Simulation summary

## BaLaMn2S5 (No. 123), at 4 GPa
PET-OMat-S (machine-learned potential) results
atomic volume: 21 Å3/atom